DFT results

CdO (space group F-43m) by DFT (r2SCAN) -> elastic constant (C11) 115 GPa, elastic constant (C12) 103 GPa, elastic constant (C44) 28.8 GPa
Ti3MoMn (space group No. 63) by DFT (r2SCAN) -> volume 15.8 Å³ per atom